Q: What does rev-vdW-DF2 give for a single Pd adatom on graphene (unreacted with the surface) (remark: the same calculation in r2SCAN+rVV10 missed its lab check)?
A: The energy released on adsorbing a free atom from vacuum (positive if exothermic) is 1.32 eV.

Task: estimate the RPBE result for a single Cu adatom on Al(111) (unreacted with the surface) (remark: the same calculation in r2SCAN+rVV10 missed its lab check).
Answer: energy released on adsorbing a free atom from vacuum (positive if exothermic) 2.45 eV

Q: What does r2SCAN+rVV10 give for one Rh atom adsorbed on O-covered TiN(111) (1 ML O at the positions of the next N plane) (before reaction with the surface) (remark: this method missed its lab check; an idealized termination)?
A: The energy released on adsorbing a free atom from vacuum (positive if exothermic) is 2.33 eV.

Task: estimate the HSE06+D3(BJ)//r2SCAN+rVV10 result for a single Pd adatom on monolayer h-BN (before reaction with the surface) (remark: the same calculation in r2SCAN+rVV10 missed its lab check).
Answer: energy released on adsorbing a free atom from vacuum (positive if exothermic) 0.97 eV

Q: What does RPBE give for an isolated Cu adatom on Mo(110) (before reaction with the surface) (remark: the same calculation in r2SCAN+rVV10 missed its lab check)?
A: The energy released on adsorbing a free atom from vacuum (positive if exothermic) is 2.95 eV.

Q: What does RPBE give for an isolated Al adatom on Ru(0001) (before reaction with the surface) (remark: the same calculation in r2SCAN+rVV10 missed its lab check)?
A: The energy released on adsorbing a free atom from vacuum (positive if exothermic) is 3.74 eV.

Q: What does r2SCAN+rVV10 give for a single Cu adatom on θ-TaN(0001), with a full layer of NH in the places of the next N (unreacted with the surface) (remark: this method missed its lab check; the program warned about an electronic state; the slab's magnetism may be an artefact; an idealized termination)?
A: The energy released on adsorbing a free atom from vacuum (positive if exothermic) is 1.99 eV.

Q: What does r2SCAN+rVV10 give for a single W adatom on α-cristobalite SiO2(101) with 4.9 single silanols per nm² (before reaction with the surface) (remark: this method missed its lab check; rests on an intact structure that is metastable against reacting with the surface)?
A: The energy released on adsorbing a free atom from vacuum (positive if exothermic) is 0.24 eV.

Task: estimate the DFT (PBEsol) result for a single Ta adatom on bare monoclinic HfO2(-111) (unreacted with the surface) (remark: the same calculation in r2SCAN+rVV10 missed its lab check; rests on an intact structure that is metastable against reacting with the surface).
Answer: energy released on adsorbing a free atom from vacuum (positive if exothermic) 3.98 eV

Task: estimate the RPBE result for Ru/TiC(100) (single adatom, bare surface) (before reaction with the surface) (remark: the same calculation in r2SCAN+rVV10 missed its lab check).
Answer: energy released on adsorbing a free atom from vacuum (positive if exothermic) 3.76 eV

Q: What does RPBE give for a single Au adatom on bare ZrN(100) (unreacted with the surface) (remark: the same calculation in r2SCAN+rVV10 missed its lab check)?
A: The energy released on adsorbing a free atom from vacuum (positive if exothermic) is 2.64 eV.

Q: What does r2SCAN+rVV10 give for an isolated Al adatom on clean β-Mo2N(001) (before reaction with the surface) (remark: this method missed its lab check; the slab's magnetism may be an artefact)?
A: The energy released on adsorbing a free atom from vacuum (positive if exothermic) is 4.07 eV.

Task: estimate the DFT (PBEsol) result for Cu/GaN(10-10) (single adatom, bare surface) (before reaction with the surface) (remark: the same calculation in r2SCAN+rVV10 missed its lab check).
Answer: energy released on adsorbing a free atom from vacuum (positive if exothermic) 2.39 eV

Q: What does r2SCAN+rVV10 give for a single Au adatom on monolayer WSe2 (unreacted with the surface) (remark: this method missed its lab check)?
A: The energy released on adsorbing a free atom from vacuum (positive if exothermic) is 0.95 eV.

Task: estimate the HSE06+D3(BJ)//r2SCAN+rVV10 result for a lone Sn adatom on pristine Si(100) (asymmetric dimers, p(2×2) periodicity) (before reaction with the surface) (remark: the same calculation in r2SCAN+rVV10 missed its lab check; may include a change of the surface itself; the program warned about an electronic state).
Answer: energy released on adsorbing a free atom from vacuum (positive if exothermic) 3.47 eV

Task: estimate the HSE06+D3(BJ)//r2SCAN+rVV10 result for an isolated Mo adatom on single-layer MoS2 (before reaction with the surface) (remark: the same calculation in r2SCAN+rVV10 missed its lab check).
Answer: energy released on adsorbing a free atom from vacuum (positive if exothermic) 1.47 eV

Q: What does DFT (PBEsol) give for a single Ti adatom on hydroxylated α-Al2O3(0001), with 15.3 bridging OH per nm² (including reactions with the surface) (remark: the same calculation in r2SCAN+rVV10 missed its lab check; it reacts with the surface, and a lower structure may well be missing)?
A: The energy released on adsorbing a free atom from vacuum (positive if exothermic) is 1.50 eV.

Q: What does rev-vdW-DF2 give for a single Mo adatom on β-Si3N4(0001) with 6.0 Si-H and 6.0 NH per nm² (including reactions with the surface) (remark: the same calculation in r2SCAN+rVV10 missed its lab check; it reacts with the surface, and a lower structure may well be missing)?
A: The energy released on adsorbing a free atom from vacuum (positive if exothermic) is 1.19 eV.

Task: estimate the rev-vdW-DF2 result for Ni/GaAs(110) (single adatom, bare surface) (including reactions with the surface) (remark: the same calculation in r2SCAN+rVV10 missed its lab check; an atom lies within the surface; it reacts with the surface, and a lower structure may well be missing; the program warned about an electronic state).
Answer: energy released on adsorbing a free atom from vacuum (positive if exothermic) 3.90 eV

Q: What does DFT (PBEsol) give for a single W adatom on Si0.5Ge0.5(100)-(2×1), with one H on each dimer atom (including reactions with the surface) (remark: the same calculation in r2SCAN+rVV10 missed its lab check; it reacts with the surface, and a lower structure may well be missing)?
A: The energy released on adsorbing a free atom from vacuum (positive if exothermic) is 5.47 eV.

Q: What does r2SCAN+rVV10 give for a single Ir adatom on bare wurtzite ZnO(10-10) (before reaction with the surface) (remark: this method missed its lab check; rests on an intact structure that is metastable against reacting with the surface)?
A: The energy released on adsorbing a free atom from vacuum (positive if exothermic) is 2.76 eV.

Task: estimate the r2SCAN+rVV10 result for a single Ti adatom on monolayer 1T-HfS2 (unreacted with the surface) (remark: this method missed its lab check).
Answer: energy released on adsorbing a free atom from vacuum (positive if exothermic) 4.15 eV